Computed values

amorphous ternary oxide containing gallium and zinc in a mole ratio of 1 to 1, O atom (bonded to 1 Ga and 2 Zn; 3.59 Å from the defect) at an O vacancy (charge +2; the missing O was bonded to 2 Ga and 2 Zn; nearest metals Ga at 1.8 Å, Ga at 2.4 Å, Zn at 2.5 Å, Zn at 2.8 Å and Zn at 2.8 Å) by r2SCAN (remark: not checked against measurements; a learned potential made the glass; includes a lasting rearrangement of the glass; without the cell's charged background, about 0.2 eV higher per unit of positive charge; with the core hole its sign may differ) => O 1s BE shift (initial state only) vs. mean O BE of the defect-free film -0.54 eV, O 1s BE shift (initial state only, same atom, defective minus pristine) -0.38 eV